Simulation summary

| crystal | symmetry | case | theory | remark | result |
|---|---|---|---|---|---|
| monoclinic hafnia | - | As(Hf), total magnetization (μB): 0 for q = +1, 1 for q = 0 | DFT-HSE06 | one charge is never the lowest (negative U); such energies were too low in their lab check | vertical PL energy, conduction band electron captured by the defect at q = +1 0.72 eV; vertical excitation energy from the defect level to the CBM, initial charge state 0 4.94 eV |
| SiH2 adsorbed on Si-terminated CoSi2(111) | - | - | RPBE//rev-vdW-DF2 | the same calculation in rev-vdW-DF2 missed its lab check | E_f (vs. SiH4(g), H2(g)) -0.43 eV |
| OH-terminated α-cristobalite SiO2(101), 4.9 single SiOH/nm² | - | reaction O-SiMe3* + Sn(NMe2)4 → O-Sn(NMe2)3* + SiMe3(NMe2) (inhibitor's displacement; following O-H* + SiMe3(NMe2) → O-SiMe3* + HNMe2; the grafted Si is bonded to one O of the surface), 1.63 nm² surface cell | rev-vdW-DF2//r2SCAN+rVV10 | not checked against measurements; a lower path may exist | barrier height referenced to the adsorbed state 2.27 eV; E_TS relative to separated reactants 1.03 eV; E_b,rev referenced to the adsorbed products 1.06 eV |
| bare (0001)-oriented ruthenium surface | - | ordered monolayer of the thiol C10H5F17S (R-SH → RS* + ½ H2, R = 1H,1H,2H,2H-perfluorodecyl), surface density 2.65 molecules per nm², 1 in each cell | optB88-vdW on rev-vdW-DF2 geometries | this kind of calculation missed its lab check; such changes were mostly too negative; noisy by about 0.05 eV | Φ_coated − Φ_uncoated -0.99 eV |
| amorphous indium gallium zinc oxide with an atomic ratio of In:Ga:Zn = 5:1:6 | - | O atom (neighbours Zn at 1.96 Å (which has 3 O), Zn at 1.97 Å (4 O), In at 2.11 Å (5 O), In at 2.16 Å (5 O); 2.71 Å from the defect) at an O vacancy (charge 0; the missing O was bonded to 2 In and 2 Zn; nearest metals Zn at 1.7 Å, In at 1.8 Å, In at 2.0 Å, Zn at 2.4 Å and Zn at 3.1 Å), 1 eV broadening, energies calibrated against the measured ZnO peak | r2SCAN with half a core hole | not checked against measurements; a learned potential made the glass | O K-edge XANES peak height (absolute cross section, peak 1 of 5) 1.05 Mb; O K-edge absorption cross section at the 2nd of 5 peaks 1.05 Mb; absolute height of the 3rd of 5 oxygen K-edge absorption peaks 1.13 Mb; O K-edge XAS intensity at the top of peak 4 of 5 (as a cross section) 0.65 Mb; O K-edge XAS intensity at the top of peak 5 of 5 (as a cross section) 0.41 Mb |
| wurtzite AlN | P63mc | Ta on Al's site, charge +2, atom: Al with 4 N at 1.85 to 1.96 Å, 3.1 Å from the defect | PBEsol ΔSCF on r2SCAN geometries | such values missed their lab check, which had only other elements | Al 2p binding energy shift with respect to the pristine bulk 1.10 eV |
| pair of neutral He and Ba atoms in vacuum | - | Φ = V/V_C, with V_C the bare-nucleus Coulomb repulsion, lowest electronic state found | scalar-relativistic r2SCAN | not checked against measurements | screening function of the repulsive pair potential at 1.4 Å 0.00754; screening function of the repulsive pair potential at 1.5 Å 0.00582; screening function of the repulsive pair potential at 1.6 Å 0.00445; screening function of the repulsive pair potential at 1.8 Å 0.00257; screening function of the repulsive pair potential at 2 Å 0.00151; screening function of the repulsive pair potential at 2.2 Å 0.000955 |
| bare (111)-oriented copper surface | - | Ta atom (bonded to 5 Cl, and to 2 Cu of the surface) of intact adsorbed TaCl5, adsorbate coverage of 1.14 per nm² | r2SCAN ΔSCF on r2SCAN+rVV10 geometries | not checked against measurements; less sure for a transition metal in a compound | ΔBE(Ta 4f7/2) vs. Ta bonded to 5 Cl in gas-phase TaCl5, after adding the work function Φ of the adsorbate-free surface -4.30 eV; initial-state Ta 4f7/2 binding energy shift (vs. Ta bound to 5 Cl in gaseous TaCl5, work function of the adsorbate-free surface added) -0.71 eV; final-state (FS) term of the Ta 4f7/2 CLS (ref. Ta bound to 5 Cl in TaCl5 gas, adsorbate-free surface WF added) -3.59 eV |